Calculated properties

At the DFT-r2SCAN level, an O atom (bonded to 4 Zn; 3.46 Å from the defect) at interstitial H (charge -1; as a hydroxyl; nearest metals Zn at 2.2 Å, Zn at 2.3 Å, Zn at 2.3 Å, Zn at 2.4 Å and Zn at 2.5 Å) in gallium zinc oxide (amorphous, 1 Ga per 5 Zn) (remark: such values missed their lab check; a learned potential made the glass; it may ionize in a larger cell; metals trap two of the electrons, and in HSE06 such forms are almost never as stable as charge +1) shows a C_Q (e²qQ/h) of ¹⁷O of 4.04 MHz and a quadrupole asymmetry parameter η of 0.70.